amorphous In-Ga oxide (In:Ga = 1:2), O atom (bonded to 1 In and 2 Ga; 2.94 Å from the defect) at interstitial H (charge -1; as H on metal; nearest metals In at 1.8 Å, In at 1.9 Å, Ga at 2.6 Å, Ga at 3.0 Å and Ga at 3.1 Å)
functional: LAK on r2SCAN geometries
remark: such values missed their lab check; a learned potential made the glass; usually not the lowest form at this charge; includes a lasting rearrangement of the glass
C_Q (e²qQ/h) of ¹⁷O: 5.26 MHz

RuO4 adsorbate on RuSi(110) in the CsCl structure, terminated by both Ru and Si, carrying 6.2 preadsorbed Cl per nm², 0.97 nm² of surface per periodic cell
functional: rev-vdW-DF2
remark: the surface itself rearranges; the layer rearranges into a higher form than its reference, and a lower one may exist; the search may have missed a lower arrangement of the layer
sum of net atomic Bader charges over the adsorbate: -4.34 e
Δφ on adsorption: -0.05 eV
largest harmonic frequency of the adsorbed species: 632 cm^-1